{"compound": "Ca8PbCu7F32", "space_group": "Cmmm", "method": "r²SCAN+U", "K0 [GPa]": 78}
{"compound": "AgPb4V3O12", "space_group": "P63", "method": "hybrid DFT (HSE06)", "formation energy per atom [eV per atom]": -1.82}